[r²SCAN-D4//ωB97X-D3(BJ)] gaseous CoF(OH), name: fluoro(hydroxo)cobalt (remark: not checked against measurements): adiabatic ionisation potential (AIP) = 9.61 eV, electron affinity at the fixed neutral geometry = 1.63 eV, electron affinity E(optimized neutral) − E(optimized anion) = 1.70 eV, vertical detachment energy of the anion = 1.98 eV
[r²SCAN-D4//ωB97X-D3(BJ)] gaseous AgF2, name: silver difluoride (remark: not checked against measurements; a ground state's spin is unsure): adiabatic ionisation potential (AIP) = 12.40 eV
[CCSD(T)//ωB97X-D3(BJ)] gaseous RuO2Br, name: bromodioxoruthenium (remark: not checked against measurements; a ground state's spin is unsure): adiabatic ionisation potential (AIP) = 10.24 eV
[ωB97M-V//ωB97X-D3(BJ)] gaseous GaBr2(py), name: dibromo(pyridine)gallium (remark: not checked against measurements): adiabatic ionisation potential (AIP) = 5.95 eV
[CCSD(T)//ωB97X-D3(BJ)] gaseous MoH(CO)2, name: dicarbonylhydridomolybdenum (remark: not checked against measurements; a ground state's spin is unsure): adiabatic ionisation potential (AIP) = 7.51 eV, electron affinity E(optimized neutral) − E(optimized anion) = 1.71 eV, vertical detachment energy of the anion = 2.73 eV
[r²SCAN-D4//ωB97X-D3(BJ)] gaseous ZrI, name: zirconium monoiodide (remark: not checked against measurements; a ground state's spin is unsure): adiabatic ionisation potential (AIP) = 6.55 eV, electron affinity E(optimized neutral) − E(optimized anion) = 1.00 eV
[PBE0-D3(BJ)//ωB97X-D3(BJ)] gaseous RuCp, name: (cyclopentadienyl)ruthenium (remark: not checked against measurements): adiabatic ionisation potential (AIP) = 5.73 eV, electron affinity at the fixed neutral geometry = 0.47 eV
[r²SCAN-D4//ωB97X-D3(BJ)] gaseous MeOH, name: methanol: adiabatic ionisation potential (AIP) = 10.38 eV
[ωB97M-V//ωB97X-D3(BJ)] gaseous C2H2N3 (SMILES C1=NC=N[N]1) (remark: not checked against measurements; a ground state's spin is unsure): adiabatic ionisation potential (AIP) = 10.23 eV
[ωB97M-V//ωB97X-D3(BJ)] gaseous ICl2, name: iodine dichloride (remark: not checked against measurements): adiabatic ionisation potential (AIP) = 8.90 eV, electron affinity at the fixed neutral geometry = 3.61 eV, electron affinity E(optimized neutral) − E(optimized anion) = 4.48 eV, vertical detachment energy of the anion = 4.68 eV
[ωB97M-V//ωB97X-D3(BJ)] gaseous AlH2(NHMe), name: dihydrido(methylamido)aluminium (remark: not checked against measurements): adiabatic ionisation potential (AIP) = 8.65 eV
[B2GP-PLYP-D3(BJ)//ωB97X-D3(BJ)] gaseous Ir(OAc), name: (acetato)iridium (remark: not checked against measurements; a ground state's spin is unsure): adiabatic ionisation potential (AIP) = 7.64 eV, electron affinity at the fixed neutral geometry = 1.29 eV